Relaxed structures from a DFT study of Tc on Al's site in Al2O3 (R-3c)

They can include metastable forms, forms that only their symmetry keeps from distorting, and reference structures, such as a clean host or a free molecule. Many lattices were held, and may come from another functional. Learned potentials proposed many of the starting structures, and made any amorphous part.

A supercell with the defect (75 Al, 114 O and 1 Tc atoms, net moment 2 μB), relaxed in HSE06:
190
Lattice="4.7596 10.9917 -4.3321 7.1393 -9.6178 -4.3321 -11.8989 -1.374 -4.3321" pbc="T T T"
Al 0 0.002 -11.084
Al 0.004 -2.752 -10.597
Al -2.376 1.382 -10.6
Al 2.381 1.373 -10.591
O -3.113 -5.384 -9.75
O -0.922 -4.13 -9.76
O -3.106 -2.863 -9.767
O -0.724 -1.259 -9.767
O -3.309 0.007 -9.774
O 1.463 -0.003 -9.751
O -0.717 1.269 -9.767
O 1.65 -2.86 -9.749
O 4.032 -1.261 -9.748
O 6.216 0.001 -9.749
O 4.03 1.262 -9.747
O -3.108 2.859 -9.749
O 1.652 2.854 -9.747
O -0.925 4.12 -9.749
O -3.115 5.378 -9.746
Al -2.383 -1.363 -8.973
Al -4.765 -5.498 -8.904
Al 0.001 -5.495 -8.906
Al 2.385 -1.379 -8.904
Al 7.138 -1.375 -8.908
Al 0 2.75 -8.908
Al 4.758 2.748 -8.904
Al -4.758 2.755 -8.905
Al -2.395 6.864 -8.904
Al -4.759 -8.244 -8.424
Al -2.384 -4.143 -8.445
Al 2.383 -4.123 -8.425
Al -4.782 0.017 -8.447
Al 0.028 0.01 -8.444
Al 4.76 0.001 -8.424
Al 9.52 0 -8.433
Al -2.38 4.126 -8.426
Al 2.377 4.112 -8.422
Al -4.761 8.247 -8.422
O -3.916 -1.404 -7.667
O -1.636 -0.041 -7.661
O -3.835 -9.618 -7.585
O -6.411 -8.354 -7.586
O -1.654 -8.355 -7.58
O -4.032 -6.76 -7.581
O 0.725 -6.756 -7.579
O -6.217 -5.499 -7.585
O -1.459 -5.499 -7.583
O 3.304 -5.492 -7.578
O -4.029 -4.238 -7.583
O 0.736 -4.241 -7.582
O 5.491 -4.234 -7.581
O -1.601 -2.667 -7.642
O -6.424 -2.639 -7.582
O 3.114 -2.636 -7.586
O 7.867 -2.636 -7.585
O 0.929 -1.373 -7.584
O 5.682 -1.375 -7.585
O 10.443 -1.374 -7.589
O -6.417 -0.106 -7.584
O 3.113 -0.112 -7.581
O 7.868 -0.112 -7.589
O -4.033 1.485 -7.583
O 0.738 1.489 -7.584
O 5.487 1.489 -7.586
O 10.248 1.487 -7.59
O -6.218 2.749 -7.58
O 3.304 2.747 -7.58
O -1.453 2.76 -7.584
O 8.062 2.75 -7.589
O -4.033 4.011 -7.584
O 0.729 4.006 -7.578
O 5.487 4.011 -7.579
O -6.41 5.607 -7.583
O -1.657 5.605 -7.575
O 3.109 5.601 -7.579
O -3.84 6.87 -7.581
O 0.915 6.851 -7.55
O -6.41 8.132 -7.586
O -1.657 8.13 -7.577
O -4.03 9.731 -7.579
Al 9.52 -2.748 -6.752
Al 7.138 1.375 -6.755
Al -7.14 -6.869 -6.74
Al -2.382 -6.871 -6.736
Al 2.375 -6.862 -6.732
Al -4.785 -2.77 -6.733
Al 0.038 -2.76 -6.723
Al 4.761 -2.749 -6.74
Al -7.141 1.377 -6.736
Al -2.381 1.409 -6.739
Al 2.386 1.373 -6.736
Al -4.759 5.496 -6.739
Al -0.006 5.487 -6.73
Al 4.76 5.496 -6.736
Al -2.382 9.618 -6.735
Al -4.761 -5.5 -6.253
Al -0.002 -5.499 -6.257
Al 4.761 -5.496 -6.257
Al -7.141 -1.371 -6.259
Tc -2.398 -1.373 -6.291
Al 2.387 -1.373 -6.255
Al 7.134 -1.372 -6.264
Al -9.521 2.748 -6.258
Al 0.006 2.747 -6.258
Al -4.763 2.75 -6.254
Al 4.76 2.752 -6.259
Al -2.38 6.87 -6.257
Al 2.372 6.867 -6.25
Al 7.137 6.87 -6.257
Al 2.381 -9.612 -6.25
O 4.033 -9.729 -5.419
O 1.647 -8.131 -5.409
O 6.412 -8.133 -5.418
O -0.923 -6.872 -5.414
O 3.837 -6.866 -5.413
O -3.11 -5.625 -5.409
O 1.651 -5.611 -5.413
O 6.412 -5.609 -5.415
O -5.527 -4.032 -5.418
O -0.726 -4.011 -5.418
O 4.04 -4.012 -5.414
O -3.383 -2.87 -5.361
O 1.496 -2.769 -5.419
O -8.065 -2.744 -5.412
O 6.219 -2.746 -5.416
O -10.245 -1.483 -5.408
O -5.488 -1.487 -5.419
O -0.587 -1.495 -5.369
O 4.035 -1.487 -5.417
O -7.87 0.114 -5.414
O 1.671 0.121 -5.411
O 6.398 0.119 -5.437
O -3.167 0.218 -5.364
O -10.441 1.374 -5.415
O -5.697 1.383 -5.41
O -0.925 1.374 -5.421
O 3.843 1.379 -5.415
O -7.874 2.639 -5.414
O 1.654 2.637 -5.413
O 6.411 2.644 -5.419
O -3.108 2.668 -5.419
O -5.489 4.236 -5.416
O -0.725 4.232 -5.412
O 4.031 4.234 -5.414
O -3.304 5.501 -5.414
O 1.458 5.491 -5.405
O 6.215 5.496 -5.415
O -0.733 6.755 -5.41
O 4.029 6.757 -5.416
O 1.65 8.357 -5.417
O 6.414 8.354 -5.411
O 3.836 9.616 -5.419
Al 4.76 -8.242 -4.579
Al -2.37 -4.15 -4.553
Al 2.392 -4.13 -4.571
Al -9.519 0.001 -4.572
Al 0.022 0.019 -4.562
Al 4.759 -0.001 -4.575
Al -2.378 4.133 -4.572
Al 2.381 4.121 -4.571
Al 4.761 8.243 -4.577
Al -4.796 0.007 -4.549
Al 2.377 -6.871 -4.091
Al -4.769 -2.773 -4.075
Al 0.019 -2.743 -4.077
Al 4.757 -2.75 -4.093
Al -7.149 1.382 -4.09
Al -2.39 1.389 -4.075
Al 2.39 1.377 -4.091
Al 0.003 5.495 -4.089
Al 4.759 5.495 -4.092
O -1.651 -2.864 -3.253
O -4.037 -1.263 -3.253
O -1.455 0.001 -3.256
O 3.108 5.383 -3.251
O 3.109 -5.386 -3.249
O 0.926 -4.124 -3.245
O 3.113 -2.864 -3.244
O 0.746 -1.259 -3.224
O -6.226 0.004 -3.247
O 3.305 0.003 -3.247
O -4.042 1.273 -3.226
O 0.734 1.266 -3.25
O -1.649 2.864 -3.246
O 3.109 2.863 -3.247
O 0.923 4.121 -3.245
Al -2.38 -1.375 -2.417
Al 2.389 -1.374 -2.4
Al 0.002 2.748 -2.404
Al 0.005 -0.005 -1.923
